{"compound": "Ru(0001) slab with an ordered (2×2) overlayer of O adatoms in threefold hcp positions (¼ monolayer)", "system": "C atom (bonded to H, 2 C and Zr; one of 5 alike) of intact adsorbed ZrCp(NMe2)3, at a coverage of 0.99/nm²", "method": "RPBE ΔSCF on r2SCAN+rVV10 geometries", "remark": "not checked against measurements", "core-level C 1s binding-energy shift (relative to C bonded to H, 2 C and Zr in gaseous ZrCp(NMe2)3, after adding the adsorbate-free surface's work function) [eV]": -0.11}
{"compound": "clean α-Al2O3(0001) surface", "system": "C atom (bonded to 2 H, N and C; one of 4 alike) of intact adsorbed Hf(NEtMe)4, at a coverage of 0.73/nm²", "method": "PBEsol ΔSCF on r2SCAN+rVV10 geometries", "remark": "not checked against measurements", "C 1s CLS relative to C bonded to 2 H, one N and one C in an isolated Hf(NEtMe)4 molecule [eV]": -0.32}
{"compound": "α-cristobalite SiO2(101) with 4.9 single silanols per nm²", "system": "C atom (in a molecule with no bond to the surface; bonded to 3 H and Si; one of 3 alike) of intact adsorbed SiMe3(OEt), coverage 0.61 per nm²", "method": "PBEsol ΔSCF on r2SCAN+rVV10 geometries", "remark": "not checked against measurements", "core-level C 1s binding-energy shift (relative to C bonded to 3 H and Si in gaseous SiMe3(OEt)) [eV]": -0.14}
{"compound": "dimerized Si(100) (2×1) with a monolayer of F, one on each dimer atom", "system": "C atom (in CO; bonded to O, and to 2 Si of the surface) of reacted CO (inserted into a surface Si-Si bond), at a coverage of 0.85/nm²", "method": "PBEsol ΔSCF on r2SCAN+rVV10 geometries", "remark": "not checked against measurements; other products may be lower; less sure, as electrons probably drifted into a level that the hole pulls down", "C 1s binding energy shift relative to C bonded to O in gas-phase CO [eV]": -4.72}